- Pd6AuTe (Fm-3m): r2SCAN states at Fermi level with spin-orbit coupling 0.85 per eV per atom
- RuPd2Pt2 (R-3m): r2SCAN states at Fermi level with spin-orbit coupling 1.39 per eV per atom